First-principles data

compound	system	functional	closest nonbonded contact between adsorbate H and surface Mg [Å]
SiMe4 adsorbed on bare MgO(100)	associative (non-dissociative) adsorption at 0.71 nm⁻²	r2SCAN+rVV10	2.60